PbCdTe2 (R-3m), (11-20) surface, 6.7 Å film by DFT-PBE → surface energy 0.33 J m-2